LiGeCl3 (space group R3m) by r2SCAN+rVV10 → first-neighbor distance r(Ge–Cl) 2.36 Å, first-neighbor distance r(Li–Cl) 2.45 Å
In₃Mn₂Sc₄C₃ (space group No. 15) by r²SCAN → first-neighbor distance r(Mn–C) 2.09 Å, first-neighbor distance r(Sc–C) 2.24 Å, shortest In–In bond length 2.98 Å
RuGa2 (space group Fddd) by r²SCAN → first-neighbor distance r(Ru–Ga) 2.56 Å
CuPd₅Ge (space group No. 15) by r²SCAN → shortest Cu–Cu bond length 2.40 Å, first-neighbor distance r(Pd–Ge) 2.41 Å
Zn₄CuRh₅ (space group No. 123) by r²SCAN → first-neighbor distance r(Rh–Cu) 2.56 Å, first-neighbor distance r(Rh–Zn) 2.58 Å
ZrSc₄Y (space group No. 38) by r²SCAN → shortest Sc–Sc bond length 3.21 Å, first-neighbor distance r(Sc–Zr) 3.23 Å, first-neighbor distance r(Y–Sc) 3.32 Å
AgF₂ (space group No. 140) by r²SCAN → first-neighbor distance r(Ag–F) 1.97 Å
Cu4Au3 (space group I4/mmm) by r²SCAN → shortest Cu–Cu bond length 2.49 Å, first-neighbor distance r(Cu–Au) 2.65 Å
Al₂Au₄Mn (space group No. 139) by r²SCAN → first-neighbor distance r(Au–Al) 2.70 Å, first-neighbor distance r(Mn–Au) 2.70 Å
Nd₅O₁₀Te₂Cl₃ (space group No. 12) by r²SCAN → first-neighbor distance r(Te–O) 1.83 Å, first-neighbor distance r(Nd–O) 2.27 Å, first-neighbor distance r(Nd–Cl) 2.99 Å
ScFeGe2 (space group Pbam) by r²SCAN → first-neighbor distance r(Fe–Ge) 2.44 Å, shortest Ge–Ge bond length 2.50 Å, first-neighbor distance r(Sc–Ge) 2.73 Å
PuCaNaBr₆ (space group No. 163) by r2SCAN+rVV10 → first-neighbor distance r(Pu–Br) 2.87 Å, first-neighbor distance r(Ca–Br) 2.88 Å, first-neighbor distance r(Na–Br) 2.98 Å
C11H12OS2 (space group P-1) by r2SCAN+rVV10 → first-neighbor distance r(C–H) 1.08 Å, first-neighbor distance r(C–O) 1.22 Å, shortest C–C bond length 1.39 Å, first-neighbor distance r(C–S) 1.82 Å
Bi₄CuLa₂ (space group No. 115) by r2SCAN+rVV10 → first-neighbor distance r(Cu–Bi) 2.67 Å, shortest Bi–Bi bond length 3.23 Å, first-neighbor distance r(La–Cu) 3.23 Å
InNi₃ (space group No. 139) by r²SCAN → first-neighbor distance r(Ni–In) 2.58 Å, shortest Ni–Ni bond length 2.58 Å
PdRuMgSc (space group No. 99) by r²SCAN → first-neighbor distance r(Sc–Ru) 2.70 Å, first-neighbor distance r(Mg–Ru) 2.74 Å, first-neighbor distance r(Mg–Pd) 2.75 Å